According to r2SCAN meta-GGA, CaTiIr2Al (I-4m2) has a ρλ along the worst axis of 19.3 ×10⁻¹⁶ Ω m².
According to r2SCAN+rVV10, Ba3CeZrS6 (R-3c) has a NN Zr–S separation of 2.61 Å, a NN Ce–S separation of 2.86 Å and a NN Ba–S separation of 3.14 Å.
According to r2SCAN meta-GGA, Mg2Ni3P (P63/mmc) has a CIELAB lightness of 74, a CIELAB a* (+ red, − green) of 4, a colour coordinate b* of -5 and a CIELAB chroma C* of 6.
At the r2SCAN meta-GGA level, Y2Cu4Ga3Al (P-4m2) shows a NN Cu–Ga separation of 2.37 Å, a NN Cu–Al separation of 2.46 Å and a NN Y–Ga separation of 3.11 Å.
According to r2SCAN meta-GGA, Ca2GaTaO6 (P21/c) has a magnitude of CQ(Ga) of 2.54 MHz, a frequency of the uppermost Ga NQR line of 1.29 MHz, an EFG tensor eigenvalue Vzz for Ta of -3.08 ×10²¹ V/m², an asymmetry parameter η of the Ta EFG tensor of 0.79, a magnitude of CQ(Ta) of 236 MHz and a frequency of the uppermost Ta NQR line of 47.1 MHz.
According to r2SCAN meta-GGA, Cs2WO4 (Pnma) has a bulk modulus B of 22 GPa.
At the r2SCAN meta-GGA level, LiAc3Ti2O9 (P-3m1) shows an energy separation ΔE to the next valence band of 0.00 eV.
According to r2SCAN+rVV10, Rb3Pm2HoTe6 (C2/m) has a NN Ho–Te separation of 3.09 Å, a NN Pm–Te separation of 3.16 Å and a NN Rb–Te separation of 3.60 Å.